Calculated properties

| compound | case | functional | remark | result |
|---|---|---|---|---|
| bare Si(100), with buckled dimers (p(2×2)) | reaction HfCp(NMe2)3 → Hf(C5H5)(NMe2)2* + NMe2* (dissociative adsorption), 1.18 nm² cell | r²SCAN+rVV10 | not checked against measurements | reaction energy ΔE, separated reactants → product -2.82 eV; E(product, best site found) − E(separated reactants) -3.84 eV |
| gas-phase dissociative electron attachment e⁻ + SiMe2(SiH3) → SiMe2 + SiH3⁻ | - | ωB97M-V//ωB97X-D3(BJ) | not checked against measurements | thermochemical reaction threshold ΔE(0 K) 0.71 eV |